crystal & symmetry & case & theory & remark & formation enthalpy [eV atom⁻¹] & experimental value \\
\hline
Nb2VB6 & R-3m & - & DFT-PBE & - & -0.71 & - \\
AlCuRu & F$\bar{4}$3m & - & PET-OMAD-S (machine-learned potential) & - & 0.25 & - \\
Ta2NbRu3 & P4/mmm & - & DFT-PBE & doubtful: it includes the strain energy of another functional's geometry & -0.27 & - \\
CaGe$_{2}$Si$_{2}$ & P$\bar{3}$m1 & - & PBE+D3(BJ) & - & -0.15 & - \\
LiIO$_{3}$ (lithium iodate) & P6$_{3}$ & - & SevenNet-0 (machine-learned potential) & - & -1.04 & formation enthalpy = -120.31 kcal/mol (298 K) \\
Cu2ScGaO4 & R-3m & 1 + 1 superlattice & DFT-PBEsol & - & -1.88 & - \\
Ag2CuAl & I-4m2 & - & DFT-PBEsol & - & -0.08 & - \\
NaAlSi & F-43m & - & PBEsol+D3(BJ) & - & 0.07 & - \\
N$_{2}$TaW & Imm2 & - & WC & doubtful: it includes the strain energy of another functional's geometry & -0.83 & - \\
TiNbAl2 & I-4m2 & - & DFT-PBEsol & - & -0.33 & - \\
Hf2Au & I4/mmm & - & DFT (r2SCAN) & - & -0.46 & - \\
CdCl$_{4}$K$_{2}$ & I4/mmm & - & rSCAN & doubtful: it includes the strain energy of another functional's geometry & -1.84 & - \\
Cd$_{2}$Te$_{3}$Zn & I$\bar{4}$m2 & - & LAK & - & -0.61 & - \\
BiSr$_{2}$ & I4/mmm & - & DFT-PBEsol & - & -0.79 & - \\
SiTiN2 & P4/nmm & - & PW91 & doubtful: it includes the strain energy of another functional's geometry & -0.81 & - \\
Al$_{2}$B$_{6}$Ta & R$\bar{3}$m & - & DFT-PBEsol & - & -0.25 & - \\